DFT results

crystal  space group  system  method  total magnetic moment per cell [Bohr magnetons]  largest on-site spin moment [Bohr magnetons]
chromium oxide CrO₃  Ama2  neutral Cr-site vacancy (V_Cr), 32-site supercell  optB86b-vdW+U  0.000  0.630
indium gallium nitride InGaN₂  P3m1  neutral native N interstitial (Nᵢ), 36-site supercell  DFT (PBE)  1.074  0.272